First-principles data

Formula & Case & Functional & Remark & Bader charge of N (ground state) [e] & Bader charge of N (with the core hole, counting its charge) [e] & Adsorbate's gain of Bader electrons with the core hole (which overstates the charge transfer) \\
\hline
β-Si$_{3}$N$_{4}$(0001):F,NH (6.0 and 6.0 nm⁻²) & N atom (in C2H6N; bonded to 2 C, and to Si of the surface) of reacted Zr(NMe2)4 (split into C6H18FN3Zr (with F from the slab, with no bond to the surface) and C2H6N (on Si)), adsorbed at a surface density of 0.67 × 10¹⁴ per cm² & r2SCAN on r2SCAN+rVV10 geometries & other products may be lower & -1.58 & -1.34 & 0.18 \\